First-principles data

Compound; Space group; Method; Result
Zn4MoO7; R3, #146; DFT-r2SCAN; "crystallographic density Dx 3.66 g cm⁻³; cohesive energy per atom 4.25 eV/atom"
LiTl2CuSiTe4; C222; r²SCAN+rVV10; "crystallographic density Dx 6.70 g cm⁻³; energy relative to competing phases 55 meV atom⁻¹; cohesive energy per atom 3.13 eV/atom"
LiVWO6; P-1; r²SCAN+rVV10; "crystallographic density Dx 5.45 g cm⁻³; energy relative to competing phases 13 meV atom⁻¹; cohesive energy per atom 5.98 eV/atom"
CaIr5Si3; P63/m; DFT-r2SCAN; "crystallographic density Dx 13.26 g cm⁻³; energy relative to competing phases 14 meV atom⁻¹; cohesive energy per atom 6.56 eV/atom; total DOS at the Fermi energy 0.42 per eV per atom"
FeScSe3; P-1, #2; r²SCAN+rVV10; "crystallographic density Dx 4.68 g cm⁻³; energy relative to competing phases 35 meV atom⁻¹; cohesive energy per atom 4.59 eV/atom"
BiGaO3; Cmcm, #63; DFT-r2SCAN; "crystallographic density Dx 9.09 g cm⁻³; energy relative to competing phases 122 meV atom⁻¹; cohesive energy per atom 4.31 eV/atom"
La3Cu3MnO7; R3m; r²SCAN+U; crystallographic density Dx 5.30 g cm⁻³
Mn4Nb8O7; Cmmm, #65; DFT-r2SCAN; "crystallographic density Dx 7.34 g cm⁻³; energy relative to competing phases 40 meV atom⁻¹; cohesive energy per atom 6.04 eV/atom; total DOS at the Fermi energy 0.39 per eV per atom"
Mn2AuAl; Fm-3m, #225; DFT-r2SCAN; "crystallographic density Dx 9.01 g cm⁻³; energy relative to competing phases 135 meV atom⁻¹; cohesive energy per atom 3.60 eV/atom; total DOS at the Fermi energy 0.48 per eV per atom"
Mn12As3NTe6; Cm, #8; r²SCAN+rVV10; "crystallographic density Dx 5.50 g cm⁻³; cohesive energy per atom 3.66 eV/atom"
Ti2Zn3Si; P2/m; DFT-r2SCAN; "crystallographic density Dx 6.13 g cm⁻³; energy relative to competing phases 59 meV atom⁻¹; cohesive energy per atom 3.45 eV/atom; total DOS at the Fermi energy 0.38 per eV per atom"
Sr6CoRuSi; Cmcm, #63; DFT-r2SCAN; "crystallographic density Dx 3.28 g cm⁻³; cohesive energy per atom 3.05 eV/atom; total DOS at the Fermi energy 0.47 per eV per atom"
MnIr4Ga; P-6m2, #187; DFT-r2SCAN; "crystallographic density Dx 17.59 g cm⁻³; energy relative to competing phases 165 meV atom⁻¹; cohesive energy per atom 5.94 eV/atom; total DOS at the Fermi energy 0.86 per eV per atom"
GdCu2O4; C2/c, #15; r²SCAN+U; "crystallographic density Dx 7.41 g cm⁻³; energy relative to competing phases -42 meV atom⁻¹"
Ba2Ru2O7; Fd-3m, #227; DFT-r2SCAN; "crystallographic density Dx 6.35 g cm⁻³; cohesive energy per atom 5.06 eV/atom; total DOS at the Fermi energy 0.204 per eV per atom"
Sc2Sn; Pnma, #62; DFT-r2SCAN; "crystallographic density Dx 4.77 g cm⁻³; energy relative to competing phases 61 meV atom⁻¹; cohesive energy per atom 4.38 eV/atom; total DOS at the Fermi energy 0.50 per eV per atom"